Simulation summary

Compound; System; Theory; Remark; ΔZPE of the forward barrier for H [eV]; Zero-point energy contribution to the forward reaction barrier for deuterium [eV]; Zero-point shift of the backward barrier, protium [eV]; ΔZPE of the reverse barrier with deuterium [eV]; ZPE correction to ΔE_rxn with ordinary hydrogen (protium) [eV]; Reaction ZPE change, products minus reactants, with D [eV]
regular Si-N bond near the interface of nitrided SiO2 on the polar faces of 4H-SiC; 0.3 Å into the amorphous SiO2 from interface 1, the Si face, (0001), of 4H-SiC against nitrided SiO2, total charge 0, reaction: Si-N + NH3 → Si-NH2 + H-N; DFT-r2SCAN; "one path at one site in one model; more than one step, with one saddle converged; only H's modes are counted, with one too many at the saddle; not checked against measurements"; -0.031; -0.022; 0.009; 0.007; -0.040; -0.028
an O vacancy near the interface of amorphous Al2O3 on ZnO(11-20); 1.7 Å into the amorphous Al2O3 from interface 1, total charge +2, reaction: H in the O vacancy + H on a nearby anion → the vacancy + H2; DFT-r2SCAN; "one path at one site in one model; only H's modes are counted; not checked against measurements"; -0.131; -0.093; -0.057; -0.040; -0.075; -0.053